r2SCAN molecular dynamics run on a-HfO2, initially bare, after adding HCl at 5.0 nm⁻², recoil ejection of HfCl3 from the surface, Hf at z_top − 2.27 Å (z_top = highest atom), HfCl3 kicked as one unit along the outward normal with its shared ligands, bonded to the surface via 3 Hf-O and 2 Cl-Hf, A = 1.19 nm², T = 0 K, 11.77 eV recoil, single trajectory, fragment = kicked atoms + ligands that went with them − any that came off (remark: may be off, as the trajectory didn't conserve energy well; a learned potential made the glass) finished: magnetic moment within the departing fragment's atomic spheres (at 231.97 fs) = 0.00 μB, magnetic moment within the departing fragment's atomic spheres (at 280.81 fs) = 0.00 μB, magnetic moment within the departing fragment's atomic spheres (at 336.7 fs) = 0.00 μB